r²SCAN+U gives orthorhombic lithium titanium oxide LiTiO2 (Fddd) a mean electron effective mass of 0.77 electron masses.

r2SCAN predicts that trigonal Y-Zr-Zn compound Y2ZrZn3 (P-3m1) has a largest spin moment within a sphere of 0.66 μB.

r2SCAN gives orthorhombic hafnium tin boride Hf3SnB (Cmcm) an electrons per atom (filled shells, Hf 5d) of 3.0, a band centre from the Fermi level (filled shells, Hf 5d) of -2.06 eV, an electrons per atom (filled shells, Sn 5s) of 1.3, a band centre from the Fermi level (filled shells, Sn 5s) of -8.05 eV, an electrons per atom (filled shells, Sn 5p) of 3.0 and a band centre from the Fermi level (filled shells, Sn 5p) of -2.88 eV.

r²SCAN+rVV10 gives orthorhombic ordered AuI0.75Cl0.25 (Cmm2) a hole density of states mass of 0.84 m_e, an effective density of valence states at 300 K of 1.9e+19 per cm³ and a distance to the next valence band of 0.26 eV.

r2SCAN gives tetragonal Cr-Ni-Ru compound Cr2NiRu (P4/mmm) a wavelength (dip in reflectance) of 680 nm and a reflectance (dip in reflectance) of 59 %.

r²SCAN shifted to the HSE06 gap with spin–orbit coupling predicts that Fr2PoCl6 (Fm-3m) has a refractive index at long wavelengths of 1.98, an electronic permittivity of 3.92, a refractive index at 589 nm of 2.09, a Abbe number of 9.4, an onset of direct absorption at 1 per μm of 3.33 eV and a calculated onset above band gap of 0.31 eV.

r2SCAN gives tetragonal Ca-Sc compound CaSc2 (P4/nmm) a width of hyperbolic range of 0.00 eV and a mean interband ε2 from 800 to 2500 nm of 39.

r2SCAN predicts that CaLaZnSn (F-43m) has a calculated band gap with spin-orbit coupling of 0.00 eV.

r²SCAN+rVV10 gives monoclinic BiSn4TeSe2 (P2/m) a reflectance (450 nm) of 72 %, a reflectance (550 nm) of 71 %, a reflectance (633 nm) of 71 % and a reflectance (650 nm) of 71 %.

r2SCAN predicts that Y2MgAg2 (P4/mbm) has a plasma frequency of 4.05 eV, a rms Fermi velocity of 3.77 ×10⁵ m/s, a resistivity times mean free path of 12.9 ×10⁻¹⁶ Ω m², a lowest plasma frequency of 3.94 eV, a highest plasma frequency of 4.24 eV and a resistivity times mean free path along best axis of 10.2 ×10⁻¹⁶ Ω m².

r²SCAN+rVV10 shifted to the HSE06 gap predicts that monoclinic platinum pentafluoride (PtF5) (C2/c) has a refractive index at long wavelengths of 2.11, an electronic permittivity of 4.44, a refractive index at 589 nm of 2.63, a birefringence at long wavelengths of 0.130, a birefringence at 589 nm of 0.184 and an onset of direct absorption at 1 per μm of 2.11 eV.

r2SCAN predicts that orthorhombic scandium nickel arsenide Sc3Ni4As4 (Immm) has a field gradient Vzz (Ni) of 1.47 ×10²¹ V/m², a field gradient's asymmetry (Ni) of 0.17, a quadrupole coupling size (Ni) of 5.75 MHz and a highest NQR line (Ni) of 2.89 MHz.

r2SCAN predicts that trigonal rubidium potassium molybdenum oxide Rb3KMo2O8 (P-3m1) has a field gradient Vzz (K) of -2.58 ×10²¹ V/m², a field gradient's asymmetry (K) of 0.00, a quadrupole coupling size (K) of 3.77 MHz, a highest NQR line (K) of 1.88 MHz, a field gradient Vzz (Mo) of -3.92 ×10²¹ V/m² and a field gradient's asymmetry (Mo) of 0.00.

r2SCAN predicts that Ca3Rh2Ga4 (C2/m) has a formation energy of -0.7 eV per atom.

r2SCAN predicts that hexagonal Tm-Hg compound TmHg3 (P63/mmc) has a plasma frequency of 5.56 eV, a rms Fermi velocity of 8.01 ×10⁵ m/s, a resistivity times mean free path of 13.3 ×10⁻¹⁶ Ω m², a lowest plasma frequency of 5.29 eV, a highest plasma frequency of 5.70 eV and a resistivity times mean free path along best axis of 12.8 ×10⁻¹⁶ Ω m².

r²SCAN+rVV10 gives monoclinic C14H10N2O9Zn (C2/c) a distance to the next valence band of 0.00 eV.

r2SCAN predicts that monoclinic V-W-Mo compound VWMo (C2/m) has a nearest neighbours (V–Mo) of 2.66 Å and a nearest neighbours (W–W) of 2.66 Å.

r²SCAN+U+rVV10 predicts that trigonal TlMnSbCl6 (P312) has a distance to the next valence band of its spin of 0.15 eV.

r2SCAN gives BaCa2(AsO4)2 (R-3) an electrons per atom (filled shells, O 2p) of 5.1 and a band centre from the valence band top (filled shells, O 2p) of -1.80 eV.

r2SCAN gives triclinic Cu-Au-Ga compound Cu4Au3Ga4 (P1) a width of hyperbolic range of 0.00 eV and a mean interband ε2 from 800 to 2500 nm of 77.

r2SCAN gives Ce3PdPt2Sn3 (P-62m) a states at the Fermi level of 0.45 per eV per atom.

r2SCAN gives cubic potassium thallium copper fluoride KTlCu2F6 (Fm-3m) a formation energy of -2.1 eV per atom.

r2SCAN predicts that trigonal barium scandium hafnium oxide Ba3Sc2HfO9 (P-3m1) has a mean Bader basin volume (Ba) of 22.5 Å³, a mean Bader basin volume (Sc) of 8.1 Å³, a mean Bader basin volume (Hf) of 9.7 Å³ and a mean Bader basin volume (O) of 14.0 Å³.

r²SCAN+rVV10 predicts that monoclinic cesium sodium lithium antimonide CsNaLiSb (P21/m) has a volume of 34 Å³ per atom.